First-principles data

crystal; system; method; remark; infrared intensity (per cell, field normal to the surface) [km/mol]
(101) surface of α-cristobalite SiO₂ with 4.9 Q³ silanols/nm²; "band of the O-H stretch of weakly hydrogen-bonded OH bonded to Si (the higher in wavenumber of 2 such; 2 modes per cell) at the reacting site before the step O-H* + RuCp2 → O-Ru(C5H5)* + CpH, simulation cell of 1.6 nm²"; DFT-PBEsol; not checked against measurements; 3.4